Computed values

[r2SCAN ΔSCF on r2SCAN+rVV10 geometries] pristine p(2×2)-reconstructed Si(100) with buckled dimers, C atom (bonded to H and 2 O, and to Si of the surface) of intact adsorbed HCOOH, adsorption density 0.85 nm⁻² (remark: not checked against measurements; at best metastable, as a reacted form is lower): C 1s binding energy shift vs. gaseous HCOOH (reference C bonded to H and 2 O) = -4.28 eV, initial-state part of the C 1s shift (relative to C bonded to H and 2 O in gaseous HCOOH) = -0.66 eV, final-state (screening) part of the C 1s shift (relative to C bonded to H and 2 O in gaseous HCOOH) = -3.62 eV
[HSE06 on r2SCAN+rVV10 geometries] free-standing (011)-oriented film of polar orthorhombic HfO2 (Pmn21, 4 cation layers thick), bare slab, face polarity assigned from the unrelaxed cut, indices in the 3.4 × 5.1 × 3.8 Å basis (remark: not checked against measurements): total energy of the corresponding bulk phase relative to the bulk m-phase (P21/c) = 135.6 meV per cation
[PBE0-D3(BJ) on r2SCAN+rVV10 geometries] amorphous-phase Y2O3, reaction Y-O + HF → Y-F + H-O of one molecule with one Y-O bond, lowest among the bonds of this kind examined (remark: the same calculation in r2SCAN+rVV10 missed its lab check on reaction energies; a learned potential made the glass; the search is unsure in glasses with a metal; the attacked bond doesn't fully break): overall reaction energy from the free gas molecule and guest-free glass to the product (negative if downhill) = -2.42 eV
[r2SCAN+rVV10] OH-terminated amorphous Al2O3 (7.2 OH nm⁻²), tricarbonyl(trimethylenemethane)ruthenium adsorbed on a full inhibitor layer of aniline (bound by aniline + OH* → C6H6N* + H2O; 4.5 per nm²), 1.11 nm² of surface per supercell (remark: one patch of a glass that a learned potential made; the slab has a lower form): shortest distance from the molecule's C to an inhibitor's H = 2.68 angstrom, vertical position of the precursor's Ru atom relative to the topmost non-hydrogen atom of the unperturbed layer, positive above = 3.1 angstrom, net Bader charge on the adsorbed molecule = -0.02 e
[ωB97M(2)//PBE0-D3(BJ)] gas-phase reaction Ba(OEt)2 → Ba(OH)(OEt) + C2H4 (remark: not checked against measurements): 298 K reaction enthalpy = 57.5 kJ/mol
[RPBE//r2SCAN+rVV10] initially bare AlN(10-10), after adsorbing 6.5 HBr per nm², removal of one surface atom as AlBr3(g), 0.93 nm² cell (remark: not checked against measurements; an upper bound): removal energy at the easiest site found, with any ligands taken from the surface = 2.12 eV
[LC-ωPBE-D3(BJ)/SMD//B3LYP-D4] aqueous-phase oxidation, with HO2⁻ as the oxidant, of the germanium–silicon bond in the Ge(OSiH3)3-SiH3 cluster used to model SiGe under its native oxide, with 3 extra water molecules treated explicitly, 1 mol L⁻¹ etchant, oxidation via a multistep mechanism (remark: this method missed its lab check): Gibbs energy change ΔG for forming the prereaction complex from the separated reactants at 25 °C = 24.5 kJ/mol, Gibbs free energy at 25 °C of adduct intermediate Int1 referenced to the infinitely separated reactants = -7.6 kJ/mol, Gibbs energy of the second transition state relative to the separated reactants (Si-O forms and Ge-O breaks, 25 °C) = 19.4 kJ/mol, Gibbs energy of the second intermediate relative to the separated reactants (with the bond whole, 25 °C) = 10.4 kJ/mol, Gibbs energy of the third intermediate relative to the separated reactants (with the bond broken and nothing in its place, 25 °C) = -39.3 kJ/mol, Gibbs energy of the fourth transition state relative to the separated reactants (Ge-O forms and O-O breaks, 25 °C) = 26.9 kJ/mol
[harmonic transition-state theory on r2SCAN+rVV10//rev-vdW-DF2] Al(CH3)ClF* -> Al(CH3)F* + Cl* on γ-TiAl(110) with Al termination (remark: the same calculation in rev-vdW-DF2 missed its lab check on barriers; the slab's lower magnetic state isn't used): log10 kf(200 °C) in s⁻¹ = 9.6, log10 kf(300 °C) in s⁻¹ = 10.1, log10 kf(400 °C) in s⁻¹ = 10.5, log10 kb (s⁻¹ per site, unit coverages) at 300 °C = 11.9, log10 of the probability of reaction per surface impingement from the gas at 300 °C = 0.0
[ωB97X-D3(BJ)] the transition state of the gas-phase ligand exchange SiH2I2 + SiH2Cl2 → SiHClI2 + SiH3Cl, singlet path: forming Si–H bond length = 1.63 angstrom, Mayer bond order (MBO) of the Si–H bond being formed = 0.42
[DFT (PBEsol)] pseudomorphic Co on Pd(100) (remark: the same calculation in r2SCAN+rVV10 missed its lab check on wetting): differential formation energy per atom of monolayer 1, unstrained bulk metal reference (wetting if negative) = 0.58 eV, ΔEf (ML 2) per atom vs. unstrained bulk metal = -0.04 eV, ΔEf (ML 3) per atom vs. unstrained bulk metal = 0.20 eV, difference in surface energy between the 1 ML-covered and clean substrate, film atoms referenced to the bulk metal = 1.23 J m-2, Eb per atom at 1 ML vs. free atoms (positive = bound) = 5.24 eV, overlayer-to-subsurface energy difference per atom, E_sub − E_surf, for the first ML capped by one substrate layer = -0.63 eV
[optB88-vdW//rev-vdW-DF2] CH3N* dissociation into CH3* and N* on the Si-terminated C49-TiSi2(021) surface (a < c < b) (remark: the same calculation in rev-vdW-DF2 missed its lab check): activation energy (Ea) relative to the adsorbed reactant state = 1.83 eV
[r2SCAN+rVV10] Sc+W co-substituted Hf0.5Zr0.5O2 with the tetragonal P42/nmc structure (cation-site fractions: 6.25% Sc, 3.12% W), fully relaxed Zr15Hf14Sc2WO64 supercell, one special quasi-random structure: density = 8.063 g/cm³, effective IR-active phonon frequency = 193 cm⁻¹
[r2SCAN meta-GGA] amorphous indium zinc oxide with an atomic In:Zn ratio of 1:3, O atom (bonded to 3 In and 1 Zn; 3.88 Å from the defect) at an O vacancy (charge 0; the missing O was bonded to 2 In and 2 Zn; nearest metals Zn at 1.5 Å, In at 1.9 Å, In at 2.4 Å, Zn at 2.6 Å and Zn at 3.0 Å) (remark: not checked against measurements; a learned potential made the glass; it may ionize in a larger cell; includes a lasting rearrangement of the glass; with the core hole its sign may differ): initial-state O 1s binding energy relative to the average for oxygen in the defect-free film = -0.51 eV, O 1s BE shift (initial state only, same atom, defective minus pristine) = -0.14 eV
[LAK + Boltzmann transport with a constant mean free path] Ni7Hf3 (space group #2), r2SCAN-optimized geometry with lattice parameters a < b < c (remark: the same calculation in r2SCAN missed its lab check): apparent carrier concentration from the magnitude of the mean Hall coefficient at 295 K = 3.51 ×10²² cm⁻³, Hall mobility μH at 295 K per nanometer of mean free path = 0.806 cm² V⁻¹ s⁻¹
[HSE06 + a hydrogenic model with r2SCAN's band mass] InN (indium mononitride), Si interstitial (remark: an unsure finite-size correction; a lower state may be missing; this method missed its lab check): (4+/3+) level relative to the valence band maximum = 0.59 eV, (4+/3+) level's depth below the conduction band minimum = 0.09 eV, (3+/2+) level relative to the valence band maximum = 0.63 eV, (3+/2+) level's depth below the conduction band minimum = 0.05 eV, (2+/1+) level relative to the valence band maximum = 0.66 eV, (2+/1+) level's depth below the conduction band minimum = 0.02 eV
[DFT-LDA] polar orthorhombic (Pca21) Hf0.5Zr0.5O2 with Ba on 3.12% of the cation sites and compensating vacancies on 1.56% of the O sites, (111) film at -3% biaxial strain, one quasi-random Zr16Hf15BaO63 cell, single domain, axis 1 the long one and 3 along the polarization as counted from fluorite (remark: not checked against measurements): effective thin-film piezoelectric coefficient d33,f (substrate-clamped, along the surface normal) = -4.50 pm/V